Computed values

Task: estimate the r²SCAN+U result for rhombohedral Fe₅Mo₃O₁₂ (R3̄).
Answer: computed band gap 1.50 eV